Computed values

With HSE06 on r2SCAN geometries, we obtain for substitutional Au on the Ga site at the As-core 90° Shockley partial in GaAs (gallium(III) arsenide) in F-43m (Burgers vector 1/6⟨112⟩, line along ⟨110⟩, glide plane (111), core structure: glide set, with the double-period reconstruction, one defect per 16.0 Å of line) (remark: not checked against measurements; includes the potential of a charged line, which depends on the cell) a transition level above the bulk valence band (-1/-2, at the core) of 0.64 eV.